1. HgAg2GeS4 (I-42m): HSE06 computed min. direct gap 1.270 eV, hole effective mass m_h* harmonically averaged over directions 0.370 m_0